formula & case & theory & substitutional energy [eV] \\
\hline
rhombohedral nickel carbide & Zn incorporated on the Ni sublattice (Zn_Ni), site fraction 1/24 & DFT-PBEsol & 0.60 \\